DFT results

- an O vacancy with added 2 H near the interface of amorphous HfO2 on amorphous Al2O3, 0.1 Å into the amorphous Al2O3 from interface 1: DFT-r2SCAN (remark: one site in one model; one charge is only metastable; the passivant doesn't stay bonded at the defect; the defect moves or rebonds away from this site; a nearby site is lower; a lower state of another sort isn't counted; its depth differs with its charge; the same calculation in HSE06 missed its lab check) (+4/+3) charge transition level above the a-HfO2 VBM 5.10 eV